First-principles data

LAK on r²SCAN geometries predicts that an O atom (neighbours Zn at 1.87 Å (which has 4 O), Zn at 1.97 Å (4 O), In at 2.06 Å (5 O); 2.54 Å from the defect) at interstitial H (charge 0; as H on metal; nearest metals Zn at 1.7 Å, In at 2.2 Å, Zn at 2.5 Å, Ga at 2.8 Å and In at 3.1 Å) in amorphous InGaZnO4 of low density (5.24 g/cm³) (remark: a learned potential made the glass; the structure isn't a minimum in HSE06; this form is never the stable one in HSE06) has an isotropic ¹⁷O hyperfine coupling of -30.8 MHz, a principal ¹⁷O hyperfine value (smallest in size) of -13.5 MHz, a principal ¹⁷O hyperfine value (middle in size) of -13.9 MHz and a principal ¹⁷O hyperfine value (largest in size) of -64.8 MHz.